IrSI (No. 59); r2SCAN+rVV10 shifted to the HSE06 gap; direct absorption coefficient at 589 nm 28 per μm
KGaH2 (No. 63); r2SCAN shifted to the HSE06 gap; direct absorption coefficient at 589 nm 9.3 per μm
SrYMnSe4 (No. 11); r2SCAN+rVV10 shifted to the HSE06 gap; direct absorption coefficient at 589 nm 18 per μm
RePO5 (C2/c); r2SCAN shifted to the HSE06 gap; direct absorption coefficient at 589 nm 23 per μm
Sr2MnMoO6 (No. 87); r2SCAN+U shifted to the HSE06 gap; direct absorption coefficient at 589 nm 7.7 per μm
Sr4Fe2WMoO12 (No. 2); r2SCAN+U shifted to the HSE06 gap; direct absorption coefficient at 589 nm 7.2 per μm
CsMnRu2O8 (No. 2); r2SCAN shifted to the HSE06 gap; direct absorption coefficient at 589 nm 24 per μm
CsI2 (No. 12); r2SCAN+rVV10 shifted to the HSE06 gap; direct absorption coefficient at 589 nm 51 per μm
Li3Ru2O6 (C2/m); r2SCAN shifted to the HSE06 gap; direct absorption coefficient at 589 nm 15 per μm
AgPdPtF6 (No. 102); r2SCAN shifted to the HSE06 gap; direct absorption coefficient at 589 nm 26 per μm
ZrNbO4 (Cmmm); r2SCAN shifted to the HSE06 gap; direct absorption coefficient at 589 nm 22 per μm
Li2V3O6 (No. 1); r2SCAN+U shifted to the HSE06 gap; direct absorption coefficient at 589 nm 6.5 per μm